Computed values

With ωB97M-V//r2SCAN+rVV10, we obtain for H2S adsorbed on hydroxylated anatase TiO2(001), with 4.7 terminal OH per nm² (coverage 0.78 per nm², intact) (remark: not checked against measurements; the real surface's reconstruction is left out) an adsorption energy E_ads (negative = exothermic) of -0.38 eV.

Calculations on CoCp(CO)2 adsorbed on hydroxylated rutile SnO2(110), with 4.7 terminal OH and 4.7 bridging OH per nm² (coverage 0.78 per nm², intact) with r2SCAN+rVV10 (remark: not checked against measurements; the gap nearly closes, so it's sensitive to the cell and method; depends on the slab's thickness) yield an adsorption energy E_ads (negative = exothermic) of -0.64 eV.

With transition-state theory on HSE06-D3(BJ)//r2SCAN+rVV10, we obtain for the reaction Si-H* + GeCl4 → Si-GeCl3* + HCl on H-passivated Si(100)-2×1 with each dimer atom bonded to one H (1.18 nm² cell, gas at 10 Pa) (remark: r2SCAN+rVV10 missed its lab check on sticking probabilities; other bonds change too; with estimated vibrations) a base-10 logarithm of the per-site net rate in s⁻¹ at 150 °C, assuming no competing reactions of -12.6, a base-10 logarithm of the per-site net rate in s⁻¹ at 250 °C, assuming no competing reactions of -9.9, a base-10 logarithm of the per-site net rate in s⁻¹ at 350 °C, assuming no competing reactions of -8.1 and a base-10 logarithm of the per-site net rate in s⁻¹ at 450 °C, assuming no competing reactions of -6.7.

With rev-vdW-DF2, we obtain for CH3NCH2 on Mo(321) a closest C(ads)–Mo(surf) contact of 2.32 Å, a closest H(ads)–Mo(surf) contact of 2.11 Å, a closest N(ads)–Mo(surf) contact of 2.12 Å, a longest C–H bond in the adsorbed species of 1.15 Å and a longest C–N bond in the adsorbed species of 1.47 Å.

With transition-state theory on optB88-vdW//r2SCAN+rVV10, we obtain for the reaction Mo(NtBu)2(NMe2)2 → Mo(NtBu)2(NMe2)* + NMe2* (Mo(NtBu)2(NMe2)2 = bis(tert-butylimido)bis(dimethylamido)molybdenum) at a full inhibitor layer of butanal (bound by butanal → C4H7O* + ½ H2; 5.6 per nm²) on pristine TiN(100) (1.78 nm² cell, gas at 10 Pa) (remark: not checked against measurements; from a constrained structure, not a true saddle; the inhibitors move aside, over an unknown barrier; with estimated vibrations) a log10 of the reactive sticking coefficient at 250 °C of -46.5.

Calculations on *CH3CH → *CH2CH + *H on theta-CuAl2(001) (Al-terminated) with harmonic transition-state theory on r2SCAN+rVV10//rev-vdW-DF2 (remark: the same calculation in rev-vdW-DF2 missed its lab check on barriers) yield a log10 of the forward rate constant in s⁻¹ at 200 °C of -1.2, a log10 of the forward rate constant in s⁻¹ at 300 °C of 1.2, a log10 of the forward rate constant in s⁻¹ at 400 °C of 2.8 and a base-10 logarithm of the per-site reverse rate constant in s⁻¹ at 300 °C and unit coverages of 3.6.

With DFT (LDA), we obtain for layered hexagonal (held flat) GaN with Er on 33.3% of the cation sites (stress-free, one quasi-random Ga32Er16N48 cell) (remark: not checked against measurements) a unit-cell parameter a of 3.500 Å and a c-axis lattice constant of 4.688 Å.

With ωB97M-V//ωB97X-D3(BJ), we obtain for the gas-phase ion-pair formation e⁻ + Si(OH)(OEt) → Si(OH)⁺ + OEt⁻ + e⁻ (remark: not checked against measurements) an Eth (thermochemical, 0 K) of 9.69 eV.

With B2GP-PLYP-D3(BJ)//ωB97X-D3(BJ), we obtain for dissociative electron capture by gaseous SrBr2 to give SrBr + Br⁻ (remark: not checked against measurements) an Eth (thermochemical, 0 K) of 0.98 eV.

With transition-state theory on rev-vdW-DF2//r2SCAN+rVV10, we obtain for MoO2Cl2 adsorbed on a full inhibitor layer of acetic acid (bound by AcOH → C2H3O2* + ½ H2; 7.4 per nm²) on clean W(110) surface (1.48 nm² cell, gas at 10 Pa) (remark: not checked against measurements; the adsorbed precursor is ionized, so this holds only at about one per cell; with estimated vibrations) a log10 of the equilibrium fractional coverage by the intact molecule at 400 °C, ignoring reactions of -7.9.

With optB88-vdW//PBE0-D3(BJ), we obtain for the gas-phase reaction WOF → WO + F (remark: spin-orbit coupling is treated only roughly; a ground state's spin is unsure) an enthalpy change for the reaction at 298 K of 586.3 kJ/mol.

With DD-RSH-CAM, we obtain for a Mn(i) center in diamond (C) (remark: a lower state may be missing; less sure for a partly filled d or f shell; this method missed its lab check) a donor level (0/+) above Ev of 2.07 eV, a donor level (0/+) below Ec of 3.49 eV, an acceptor level (-/0) above Ev of 3.47 eV and an acceptor level (-/0) below Ec of 2.08 eV.

Calculations on the initial uptake of MoCl5 after the inhibitor aniline (100 Pa; a layer with a one-molecule gap in each cell wherever it stays) on adsorbate-free Mo(110) against non-crystalline Si3N4 with 4.3 NH2 and 4.3 NH per square nanometre (precursor at 10 Pa) with transition-state theory on rev-vdW-DF2//r2SCAN+rVV10 (no better than guessing on published processes) (remark: this method missed its lab check on sticking probabilities; first steps on ideal surfaces, not a film's selectivity; one patch of a glass that a learned potential made; the limits are for a further step that takes 1 s or no time; the slab has a lower form; this approach missed its lab check on selectivity; uptake on Mo(110) may be too high; uptake on Si3N4 may be too high) yield a lower limit of log10 r_uptake(Mo(110)) − log10 r_uptake(Si3N4) at 550 °C of 0.4 and a maximum log10 ratio of uptake rates, Mo(110) over Si3N4, at 550 °C (upper bound) of 1.4.

Calculations on Mo(CO)6 adsorbed on a full inhibitor layer of HCOOH (bound by HCOOH + NH2* → CHO2* + NH3; 4.3 per nm²), less one molecule per cell, on amorphous Si3N4 surface with 4.3 NH2 nm⁻² and 4.3 NH nm⁻² (1.16 nm² cell) with transition-state theory on HSE06-D3(BJ)//r2SCAN+rVV10 (remark: not checked against measurements; one patch of a glass that a learned potential made; the slab has a lower form; with estimated vibrations) yield an Arrhenius activation energy for molecular desorption (250 °C) of 0.58 eV, a common logarithm of k_des in s⁻¹ for the molecularly adsorbed species leaving intact at 150 °C of 9.4, a common logarithm of k_des in s⁻¹ for the molecularly adsorbed species leaving intact at 250 °C of 10.8 and a common logarithm of k_des in s⁻¹ for the molecularly adsorbed species leaving intact at 350 °C of 11.7.

Calculations on the reaction PH3(g) → PH2* + H* (dissociative adsorption; PH2 goes to the Si atom and H to the Ge atom) at two bonded surface atoms (bare Si and bare Ge) on H-covered Si(110) surface, apart from the reacting sites (1.25 nm² cell) with HSE06-D3(BJ)//r2SCAN+rVV10 (remark: r2SCAN+rVV10 missed its lab check on barriers) yield a surface reaction barrier from the adsorbed reactant, E_act of 0.82 eV, an apparent barrier referenced to separated reactants of -0.42 eV and a reverse activation energy of 1.68 eV.

With ωB97X-D3(BJ), we obtain for gaseous ZrEt4⁺ (doublet, rearranged, cation of: tetraethylzirconium) a Hirshfeld charge of the zirconium atom of 0.61 e and a Hirshfeld spin density on Zr of 0.11.